InGaZnO4 in the amorphous state, In atom (bonded to 5 O; 3.35 Å from the defect) at an O vacancy holding one H (charge +1; as H on metal; the missing O was bonded to 1 Ga and 3 Zn; nearest metals Zn at 1.8 Å, Zn at 1.9 Å, Zn at 2.6 Å, Ga at 3.0 Å and In at 3.4 Å) / LAK on r²SCAN geometries (remark: such values missed their lab check, which had only other elements; a learned potential made the glass; the sign means little, as η is near 1) / QCC C_Q for In-115 -93 MHz
α-cristobalite SiO2(101) with 4.9 single silanols per nm², reaction O-H* + MoOCl4 → O-MoOCl3* + HCl, 1.63 nm² cell, gas at 10 Pa / transition-state theory on optB88-vdW//r²SCAN+rVV10 (remark: r2SCAN+rVV10 missed its lab check on sticking probabilities; a lower path may exist) / activation energy of the reaction from the adsorbed state, from the local Arrhenius slope at 250 °C 0.64 eV / log10 of the surface reaction rate constant relative to the adsorbed state, k in s⁻¹, T = 250 °C 6.8 / log10 of the reverse rate constant in s⁻¹ at 250 °C 7.9 / lg of the reactive collision probability at the surface at 250 °C -2.1